Simulation summary

At the r²SCAN+rVV10 level, a surface Co atom (bonded to 9 Co, and to C and W of the adsorbate; level with the adsorbate-free surface's top heavy atom) beside the adsorbed product of the step W(CO)5* → W(CO)4* + CO* (earlier: W(CO)6 dissociates at its bond to CO) on bare (0001)-oriented cobalt surface (adsorption density 1.19 nm⁻²) (remark: the product may have lower forms) shows a d$_{min}$(Co–Co) of 2.40 Å, a longest Co–Co bond length of 2.53 Å, a d(Co–C_ads) of 1.95 Å and a d(Co–W_ads) of 2.53 Å.